DFT results

* Ag3CdMg2 (P-3m1): PBE density of states within about 0.4 eV of the Fermi level 0.277 states/eV per atom, highest zone-centre vibration of the computed cell 217.4 cm⁻¹, Drude plasma energy (mean over directions) 7.739 eV, Drude plasma energy (in the basal plane) 7.806 eV, Drude plasma energy (along c) 7.603 eV, resistivity times mean free path, ρλ (mean over directions) 10.37 10⁻¹⁶ Ω m²
* W2Cr2PN3 (P3m1): r2SCAN density of states within about 0.4 eV of the Fermi level 0.631 states/eV per atom
* Al2CuNi (P4/mmm), Au substitutional on Cu (AuCu), 25% Au doping: PBEsol (remark: doubtful: the average over energy may be far from the value at the Fermi level itself, and can even change the other way) density of states within about 0.4 eV of the Fermi level 0.251 states/eV per atom
* VSiC2 (P3m1), In substituting for Si (site 2 of 2), 1 in 8: LDA (remark: doubtful: the average over energy may be far from the value at the Fermi level itself, and can even change the other way) density of states within about 0.4 eV of the Fermi level 0.446 states/eV per atom
* ordered Ga0.25Al0.75As (P-3m1), Cd substitutional on Al (CdAl) (site 2 of 2), substituted fraction x = 1/12: PBE+D3 density of states within about 0.4 eV of the Fermi level 0.338 states/eV per atom
* Ag3Pt (Pm-3m): r2SCAN density of states within about 0.4 eV of the Fermi level 0.257 states/eV per atom
* ordered Hf0.125Ti0.875Si (Pm), neutral Si vacancy (VSi) (site 3 of 8), 32-atom supercell: PBE density of states within about 0.4 eV of the Fermi level 0.540 states/eV per atom
* PbSi3C2Ge2 (Pm): PBE density of states within about 0.4 eV of the Fermi level 0.223 states/eV per atom
* TaTe4Zr (P2/m): LDA density of states within about 0.4 eV of the Fermi level 0.515 states/eV per atom
* C3NbTa2 (P-3m1), W substitutional on Nb (WNb), substituted fraction x = 1/4: r2SCAN+rVV10+SOC density of states within about 0.4 eV of the Fermi level 0.308 states/eV per atom
* ordered Hf0.5Zr0.5 (P-6m2), Sc substitutional on Zr (ScZr), substituted fraction x = 1/18: r2SCAN density of states within about 0.4 eV of the Fermi level 0.851 states/eV per atom
* Li6CoCl8 (I4/mmm), Mg substituting for Li, 1 in 12: PBE (remark: doubtful) density of states within about 0.4 eV of the Fermi level 0.175 states/eV per atom, spin polarisation near the Fermi level -100 %
* AsIn2N (R3m), ε_biaxial = -2%, strain plane (0001) in the ordered-cell basis: PW91 density of states within about 0.4 eV of the Fermi level 0.206 states/eV per atom
* Ir2O8RuTi (Pmmm), neutral Ru-on-Ir antisite defect (RuIr) (site 2 of 2), 24-atom supercell: r2SCAN (remark: doubtful) density of states within about 0.4 eV of the Fermi level 0.356 states/eV per atom, spin polarisation near the Fermi level -23.54 %, net spin moment of the cell 2.86 μB, largest spin moment on one atom 0.981 μB
* AlCu (P4/mmm): revPBE+D3(BJ) density of states within about 0.4 eV of the Fermi level 0.277 states/eV per atom
* TiHfSe4 (P-3m1): rev-vdW-DF2 density of states within about 0.4 eV of the Fermi level 0.240 states/eV per atom